formula & case & functional & remark & energy of the final state relative to the neutral dangling bond alone, H2 in the gas and an electron at the conduction edge of Si [eV] \\
\hline
•Si≡Si3 defect near the HfO2/Si(001) interface & 0.6 Å into the Si from interface 1, the upper (001) face of Si against HfO2, total charge -1, reaction: Si-H + H in a bond of the channel → bare Si + H2 & HISS & one path at one site in one model; the products have a lower arrangement; the same calculation in HSE06 missed its lab check & 0.28 \\